compound & space group & case & functional & remark & result \\
\hline
Co2 Fe3 Ni1 & P4/mmm, No. 123 & - & DFT-PBE & - & density of states within about 0.4 eV of the Fermi level 0.979 states/eV per atom; spin polarisation near the Fermi level -67.38 %; largest spin moment on one atom 2.824 μB \\
B12 La1 Lu1 & Fm-3m, No. 225 & - & SCAN & - & density of states within about 0.4 eV of the Fermi level 0.127 states/eV per atom \\
Cd2SSe & P4/mmm & As substituting for S, 25% As & DFT-PBE & doubtful & density of states within about 0.4 eV of the Fermi level 0.311 states/eV per atom \\
Nb1 Si4 Ti1 & Pmma, No. 51 & - & DFT (LDA) & - & density of states within about 0.4 eV of the Fermi level 0.357 states/eV per atom \\
Ge3 Sn1 & P63mc, No. 186 & - & DFT-PBEsol & - & density of states within about 0.4 eV of the Fermi level 0.098 states/eV per atom \\
Mo1 S4 Ti1 & P-6m2, No. 187 & Hf_Ti center, substituted fraction x = 1/4 & GFN1-xTB (tight binding) & doubtful: it relaxed to a cell whose proportions differ from the given one's by over 8% & density of states within about 0.4 eV of the Fermi level 0.428 states/eV per atom \\
Al9 Ba1 Fe2 & P6/mmm, No. 191 & - & vdW-DF-C09 & doubtful & density of states within about 0.4 eV of the Fermi level 0.519 states/eV per atom \\
C2 Hf3 N2 Zr1 & I4/mmm, No. 139 & O_N center, substituted fraction x = 1/8 & DFT (r2SCAN) & - & density of states within about 0.4 eV of the Fermi level 0.212 states/eV per atom \\
C1 Ge1 Si2 & P-4m2, No. 115 & P_C center, substituted fraction x = 1/8 & DFT-PBEsol & - & density of states within about 0.4 eV of the Fermi level 0.129 states/eV per atom \\
TiZrCN & P4mm & B substituting for C (next to 5 Ti and 1 Zr), 1 in 8 & DFT (r2SCAN) & - & density of states within about 0.4 eV of the Fermi level 0.229 states/eV per atom \\
Mo3B2 & P4/mbm & neutral Mo vacancy (6-fold site), 30-atom cell & r2SCAN+D3(BJ) & - & density of states within about 0.4 eV of the Fermi level 0.461 states/eV per atom \\
Al1 Zr2 & I4/mcm, No. 140 & neutral N_i center, 24 atoms per supercell & r2SCAN+SOC & - & density of states within about 0.4 eV of the Fermi level 0.856 states/eV per atom \\
Ga2 Mg1 Sc2 & P4/mbm, No. 127 & - & DFT-PBEsol & - & density of states within about 0.4 eV of the Fermi level 0.706 states/eV per atom \\
CoCuSi2 & Pmc21 & Al substituting for Co, 1 in 8 & r2SCAN+rVV10 & - & density of states within about 0.4 eV of the Fermi level 0.341 states/eV per atom \\
Au5 Cu1 Sn6 & R-3, No. 148 & - & LDA (VWN) & - & density of states within about 0.4 eV of the Fermi level 0.352 states/eV per atom \\
WC-type NbN & - & C_N center, +1.5% (0001) epitaxial strain, dopant fraction 1/18 & DFT-PBE & doubtful & density of states within about 0.4 eV of the Fermi level 0.200 states/eV per atom \\